{"compound": "reaction Ir(CH2CHCHCH2)(Cp)* → Ir(CH2CHCHCH2)* + (Cp)* on Ir(211) precovered with 5.5 H per nm²", "system": "1.82 nm² surface supercell", "method": "harmonic transition-state theory on rev-vdW-DF2", "remark": "this method missed its lab check on clean surfaces' barriers; the barrier may be far too high, as the path may not begin at the reactant's lowest pose; DFT didn't follow the whole path; may be too fast, as any rise to the separated fragments isn't counted", "log10 k_fwd (s⁻¹) at 200 °C": -2.7, "log10 k_fwd (s⁻¹) at 300 °C": -0.1, "log10 k_fwd (s⁻¹) at 400 °C": 1.7, "log10 of the reactive uptake coefficient at 300 °C, excluding site blocking by the layer": 0.0}
{"compound": "reaction ZrHCp2Cl* + H* → ZrCp2Cl* + H2* on Al-terminated D023-ZrAl3(110)", "method": "harmonic transition-state theory on RPBE//rev-vdW-DF2", "log10 of the forward rate coefficient in s⁻¹ per surface site at 200 °C, for unit coverages of the reactants": 0.9, "log10 of the forward rate coefficient in s⁻¹ per surface site at 300 °C, for unit coverages of the reactants": 3.1, "log10 of the forward rate coefficient in s⁻¹ per surface site at 400 °C, for unit coverages of the reactants": 4.6, "log₁₀(k_−1/s⁻¹), reverse step, per site with θ = 1 for each reacting adsorbate, T = 300 °C": 4.5}
{"compound": "surface step AlI3* + CuCl* → AlClI3* + Cu* on the Al/Cu-terminated (001) surface of η2-CuAl, indexed with b < c < a", "method": "harmonic transition-state theory on RPBE//rev-vdW-DF2", "remark": "the barrier may be too low, as DFT didn't follow the whole path", "log10 of the forward rate coefficient in s⁻¹ per surface site at 200 °C, for unit coverages of the reactants": 8.0, "log10 of the forward rate coefficient in s⁻¹ per surface site at 300 °C, for unit coverages of the reactants": 8.9, "log10 of the forward rate coefficient in s⁻¹ per surface site at 400 °C, for unit coverages of the reactants": 9.5, "log₁₀(k_−1/s⁻¹), reverse step, per site with θ = 1 for each reacting adsorbate, T = 300 °C": 13.0}
{"compound": "reaction Ru(C6H6)(tmm)* → Ru(tmm)* + C6H6* on Ru(0001) precovered with 10.1 H per nm²", "system": "1.59 nm² cell, tmm: trimethylenemethane", "method": "harmonic transition-state theory on rev-vdW-DF2", "remark": "this method missed its lab check on clean surfaces' barriers; the search may have missed a lower arrangement of the layer; DFT didn't follow the whole path; may be too fast, as any rise to the separated fragments isn't counted", "log10 k_fwd (s⁻¹) at 200 °C": 1.8, "log10 k_fwd (s⁻¹) at 300 °C": 3.7, "log10 k_fwd (s⁻¹) at 400 °C": 5.0}
{"compound": "the reaction NH2* → NH* + H* on Al/Ru-terminated RuAl(110)", "method": "harmonic transition-state theory on optB88-vdW//rev-vdW-DF2", "remark": "the same calculation in rev-vdW-DF2 missed its lab check on barriers", "log10 k_fwd (s⁻¹) at 200 °C": 7.0, "log10 k_fwd (s⁻¹) at 300 °C": 8.1, "log10 k_fwd (s⁻¹) at 400 °C": 8.9, "log₁₀(k_−1/s⁻¹), reverse step, per site with θ = 1 for each reacting adsorbate, T = 300 °C": 2.0}
{"compound": "Si2Cl6* scission to SiCl2SiCl3* + Cl* over Ni-terminated δ-phase Ni2Si (100) (lattice axes b < a < c) carrying 3.8 preadsorbed CO per nm²", "system": "1.05 nm² surface supercell", "method": "harmonic transition-state theory on rev-vdW-DF2", "remark": "this method missed its lab check on clean surfaces' barriers; the layer rearranges into a higher form than its reference, and a lower one may exist; DFT didn't follow the whole path; may be too fast, as any rise to the separated fragments isn't counted", "log10 k_fwd (s⁻¹) at 200 °C": 7.2, "log10 k_fwd (s⁻¹) at 300 °C": 8.0, "log10 k_fwd (s⁻¹) at 400 °C": 8.5}
{"compound": "surface decomposition of SiBrN(CH3)2* to SiN(CH3)2* + Br* on the Si termination of Mo5Si3(110)", "method": "harmonic transition-state theory on optB88-vdW//rev-vdW-DF2", "remark": "the same calculation in rev-vdW-DF2 missed its lab check on barriers", "log10 k_fwd (s⁻¹) at 200 °C": 8.7, "log10 k_fwd (s⁻¹) at 300 °C": 9.5, "log10 k_fwd (s⁻¹) at 400 °C": 9.9, "log₁₀(k_−1/s⁻¹), reverse step, per site with θ = 1 for each reacting adsorbate, T = 300 °C": 4.0}
{"compound": "Si2Cl6 decomposition (Si2Cl6* → 2 SiCl3*) on Si-terminated tetragonal MoSi2(112) predosed with 6.5 Cl per nm²", "system": "1.24 nm² surface supercell", "method": "harmonic transition-state theory on r2SCAN+rVV10//rev-vdW-DF2", "remark": "the same calculation in rev-vdW-DF2 missed its lab check on clean surfaces' barriers; the surface itself rearranges; the layer rearranges into a higher form than its reference, and a lower one may exist; may include a further rebuilding of the surface; a lower path, on which other bonds change too, may exist; may be too fast, as any rise to the separated fragments isn't counted", "log10 k_fwd (s⁻¹) at 200 °C": -29.5, "log10 k_fwd (s⁻¹) at 300 °C": -22.4, "log10 k_fwd (s⁻¹) at 400 °C": -17.4, "log10 of the reactive uptake coefficient at 300 °C, excluding site blocking by the layer": -35.1}
{"compound": "reaction Rh(hfac)(CO)2* + O* → Rh(hfac)(CO)* + CO2* on Rh(111) precovered with 7.6 O per nm²", "system": "1.57 nm² cell, hfac: hexafluoroacetylacetonate", "method": "harmonic transition-state theory on r2SCAN+rVV10//rev-vdW-DF2", "remark": "the same calculation in rev-vdW-DF2 missed its lab check on clean surfaces' barriers; the layer rearranges into a higher form than its reference, and a lower one may exist; the layer has a lower arrangement that the search missed; the search may have missed a lower arrangement of the layer; the barrier may be too low, as DFT didn't follow the whole path; DFT didn't follow the whole path; the slab's lower magnetic state isn't used; may be too fast, as any rise to the separated fragments isn't counted", "log10 of the forward rate coefficient in s⁻¹ per surface site at 200 °C, for unit coverages of the reactants": -2.4, "log10 of the forward rate coefficient in s⁻¹ per surface site at 300 °C, for unit coverages of the reactants": 0.3, "log10 of the forward rate coefficient in s⁻¹ per surface site at 400 °C, for unit coverages of the reactants": 2.2}
{"compound": "Al(CH3)2* + CuCl* → Al(CH3)2Cl* + Cu* over the Al/Cu-terminated (101) face of theta-CuAl2", "method": "harmonic transition-state theory on RPBE//rev-vdW-DF2", "remark": "the saddle is only one stage's, and another may be higher; DFT didn't follow the whole path", "log10 of the forward rate coefficient in s⁻¹ per surface site at 200 °C, for unit coverages of the reactants": 11.0, "log10 of the forward rate coefficient in s⁻¹ per surface site at 300 °C, for unit coverages of the reactants": 11.1, "log10 of the forward rate coefficient in s⁻¹ per surface site at 400 °C, for unit coverages of the reactants": 11.1, "log₁₀(k_−1/s⁻¹), reverse step, per site with θ = 1 for each reacting adsorbate, T = 300 °C": 9.8}
{"compound": "the reaction CH3OH* → CH2OH* + H* on Mo(110) precovered with 12.5 CO per nm²", "system": "1.12 nm² cell", "method": "harmonic transition-state theory on r2SCAN+rVV10//rev-vdW-DF2", "remark": "the same calculation in rev-vdW-DF2 missed its lab check on clean surfaces' barriers", "log10 k_fwd (s⁻¹) at 200 °C": 2.5, "log10 k_fwd (s⁻¹) at 300 °C": 4.1, "log10 k_fwd (s⁻¹) at 400 °C": 5.3, "log₁₀(k_−1/s⁻¹), reverse step, per site with θ = 1 for each reacting adsorbate, T = 300 °C": 4.6, "log10 of the reactive uptake coefficient at 300 °C, excluding site blocking by the layer": -5.6}
{"compound": "the reaction MoCl4* → MoCl3* + Cl* on Si-terminated Mo3Si(110) precovered with 14.8 H per nm²", "system": "1.35 nm² cell", "method": "harmonic transition-state theory on optB88-vdW//rev-vdW-DF2", "remark": "the same calculation in rev-vdW-DF2 missed its lab check on clean surfaces' barriers; an adsorbed state may be short-lived; the saddle has no imaginary mode on a rigid slab; the layer rearranges into a higher form than its reference, and a lower one may exist; may be too fast, as any rise to the separated fragments isn't counted", "log10 k_fwd (s⁻¹) at 200 °C": 6.6, "log10 k_fwd (s⁻¹) at 300 °C": 7.6, "log10 k_fwd (s⁻¹) at 400 °C": 8.4}
{"compound": "reaction NiCp(NO)* → Ni(Cp)* + NO* on Si-terminated NiSi2(111) precovered with 15.6 Ni per nm²", "system": "1.15 nm² surface supercell", "method": "harmonic transition-state theory on RPBE//rev-vdW-DF2", "remark": "may be too fast, as any rise to the separated fragments isn't counted", "log10 k_fwd (s⁻¹) at 200 °C": 4.3, "log10 k_fwd (s⁻¹) at 300 °C": 5.8, "log10 k_fwd (s⁻¹) at 400 °C": 6.9, "log10 of the reactive sticking coefficient at 300 °C": -3.8}
{"compound": "the reaction Co(CH2CHCH2)(CO)2* → Co(CH2CHCH2)(CO)* + CO* on Co/Si-terminated CoSi2(110)", "method": "harmonic transition-state theory on rev-vdW-DF2", "remark": "this method missed its lab check on barriers; the saddle is mainly another motion than the bond's breaking", "log10 k_fwd (s⁻¹) at 200 °C": 7.2, "log10 k_fwd (s⁻¹) at 300 °C": 8.2, "log10 k_fwd (s⁻¹) at 400 °C": 8.9, "log₁₀(k_−1/s⁻¹), reverse step, per site with θ = 1 for each reacting adsorbate, T = 300 °C": 5.0}
{"compound": "Si2Cl6(ads) → SiCl2SiCl3(ads) + Cl(ads) on TiSi2(111) (C54 phase, Si termination, I precoverage 5.1 nm⁻²)", "system": "1.36 nm² surface supercell", "method": "harmonic transition-state theory on optB88-vdW//rev-vdW-DF2", "remark": "the same calculation in rev-vdW-DF2 missed its lab check on clean surfaces' barriers; the layer rearranges into a higher form than its reference, and a lower one may exist; only an estimate, as no saddle converged; may be too fast, as any rise to the separated fragments isn't counted", "log10 k_fwd (s⁻¹) at 200 °C": -12.4, "log10 k_fwd (s⁻¹) at 300 °C": -8.1, "log10 k_fwd (s⁻¹) at 400 °C": -5.1, "log10 of the reactive uptake coefficient at 300 °C, excluding site blocking by the layer": -19.4}
{"compound": "the reaction Ni(Me-amd)2* → Ni(CH3NC(CH3)NCH2)(Me-amd)* + H* on Ni/Si-terminated NiSi(111) precovered with 5.2 Cl per nm²", "system": "1.54 nm² cell, Me-amd: N,N'-dimethylacetamidinate", "method": "harmonic transition-state theory on optB88-vdW//rev-vdW-DF2", "remark": "the same calculation in rev-vdW-DF2 missed its lab check on clean surfaces' barriers; the layer rearranges into a higher form than its reference, and a lower one may exist; the search may have missed a lower arrangement of the layer; may be too fast, as any rise to the separated fragments isn't counted", "log10 k_fwd (s⁻¹) at 200 °C": 1.8, "log10 k_fwd (s⁻¹) at 300 °C": 3.8, "log10 k_fwd (s⁻¹) at 400 °C": 5.1, "log10 of the reactive uptake coefficient at 300 °C, excluding site blocking by the layer": 0.0}
{"compound": "surface decomposition of Al(C2H5)Cl* to Al(C2H5)* + Cl* on the Al termination of NiAl(100)", "method": "harmonic transition-state theory on RPBE//rev-vdW-DF2", "log10 k_fwd (s⁻¹) at 200 °C": 11.8, "log10 k_fwd (s⁻¹) at 300 °C": 12.0, "log10 k_fwd (s⁻¹) at 400 °C": 12.1, "log₁₀(k_−1/s⁻¹), reverse step, per site with θ = 1 for each reacting adsorbate, T = 300 °C": 6.4}